Task: estimate the MS0 result for Ti2Te3 (R-3).
Answer: DOS near EF (about ±0.4 eV) 0.674 states/eV per atom

Task: estimate the DFT-HSE06 result for Hf2CoAu(001) surface (P21/m, no. 11) (12.2 Å thick film).
Answer: work function 3.08 eV

Q: What does DFT-HSE06 give for the (11-20) surface of V3AgS6 (R-3) (8.2 Å film) (remark: doubtful)?
A: The electron affinity (EA) is 5.51 eV.

Task: estimate the DFT-PBEsol result for Mg4LaIr2(100) surface (P42/mnm, no. 136) (12.6 Å thick film).
Answer: DOS near EF (about ±0.2 eV) 0.471 states/eV per atom

Q: What does PBEsol+DMFT give for BaNi3P2(100) surface (C2/m, no. 12) (6.6 Å thick film)?
A: The largest persistent d-electron local moment in the paramagnet is 0.073 μB, the maximum instantaneous local moment of a d shell is 0.993 μB and the quasi-particle mass in units of the bare band mass is 1.234.

Task: estimate the PET-MAD-S 1.6 (machine-learned potential) result for substitutional Y on the La site (Y(La)) (15-fold site) in La4Pd2Sn5 (C2/m, no. 12) (on 1 of 12 sublattice sites).
Answer: energy of substitution 0.23 eV

Q: What does DFT-PBEsol give for MnPdNiGa(100) surface (I-4m2, no. 119) (7.6 Å thick film)?
A: The net magnetic moment μ is 1.07 μB per atom.

Q: What does DFT-HSE06 give for the neutral H interstitial (H(i)) in CsRb2Ag3Bi2 (R-3m, no. 166) (32-site supercell, all Δμ = 0 relative to the elemental phases) (remark: doubtful: it includes the strain energy of another functional's geometry)?
A: The defect formation energy is 1.29 eV.

Q: What does TM give for substitutional Rh on the Nb site (Rh(Nb)) in Nb3Ir (Pm-3n, no. 223) (on 1 of 24 sublattice sites) (remark: doubtful: it includes the strain energy of another functional's geometry)?
A: The energy of substitution is 0.18 eV.

Task: estimate the r²SCAN+SOC result for NbMo2(001) surface (I4/mmm, no. 139) (4.8 Å thick film).
Answer: specific surface energy 3.81 J m-2

Task: estimate the DFT-HSE06 result for Lu5Ir2 (C2/c, no. 15) (remark: doubtful: it includes the strain energy of another functional's geometry).
Answer: ΔEf -0.78 eV per atom

Q: What does GAM give for zirconium monogermanide(010) surface (Cmcm, no. 63) (15.1 Å thick film)?
A: The work function is 3.28 eV.